## FeGe [Pm-3m]
LDA results
remark: doubtful
mean density of states in a window of roughly ±0.4 eV centred on E_F: 0.606 states/eV per atom